Computed values

Q: What does r²SCAN give for orthorhombic AuPd₂Ti [Pmmn, orthorhombic]?
A: The N_3d(EF) of Ti in states/(eV·Ti atom) is 1.09, the N_4d(EF) of Pd in states/(eV·Pd atom) is 0.17 and the N_5d(EF) of Au in states/(eV·Au atom) is 0.097.

Q: What does r²SCAN give for hexagonal Cd₂Pr [P6/mmm, hexagonal]?
A: The N_5d(EF) of Pr in states/(eV·Pr atom) is 1.44 and the N_4d(EF) of Cd in states/(eV·Cd atom) is 0.013.